Q: What does r2SCAN molecular dynamics give for a primary As recoil in As2GaIn (zinc blende, CuAu-type order, NN shell 2 Ga + 2 In, N = 144 atoms, 0 K, recoil direction d = [-1, 0.89, 0.53] at 12° to the nearest bond, impact parameter 0.5 Å w.r.t. the Ga atom 2.4 Å ahead, one trajectory, E_recoil = 10.9 eV)?
A: The potential energy over the perfect crystal's (at 679.79 fs) is 6.32 eV.